DFT results

monoclinic ZnTi(BO3)2 [P21/c], Pr substituting for Zn (PrZn)
functional: r2SCAN with HSE06 band edges
remark: further charges may be stable; 4f levels left out
transition level above valence band (+1/0): 3.46 eV
transition level below conduction band (+1/0): 0.92 eV

NbP2S8 [P-4n2], (001) surface, ending in S over 2 S, P and S
functional: r²SCAN
empty surface states below conduction bottom: 0.16 eV
tensile surface stress averaged over directions: -0.2 N/m